Simulation summary

compound, space group, case, method, remark, result
indium gallium zinc oxide, No. 10, "substitutional Li on the Zn site complexed with substitutional W on the In site (Li_Zn–W_In), Ga and Zn ordered in rows, charge +2, on the In site with 6 O at 2.15 to 2.21 Å, atom: O with 1 W at 1.84 Å, 1 Li at 2.22 Å and 2 In at 2.29 to 2.42 Å, 1.8 Å from the defect", HSE06 ΔSCF on r2SCAN geometries, such values missed their lab check, O 1s binding energy shift with respect to the corresponding site in the pristine bulk 1.36 eV; O 1s BE shift referenced to the mean over O sites in the pristine host 1.12 eV
amorphous HfO2 with 6.7 OH per nm², -, "O atom (bonded to C, and to Hf of the surface) of intact adsorbed CF3COOH, coverage 0.84 per nm²", r2SCAN on r2SCAN+rVV10 geometries, "one small patch, and a learned potential made the glass; at best metastable, as a reacted form is lower; a bond of the surface opens", "Bader effective charge of oxygen in the ground state -1.29 e; O Bader charge (core-hole state, incl. hole charge) -0.73 e; adsorbate Bader electron gain in the core-hole state (overstates charge transfer) 0.30"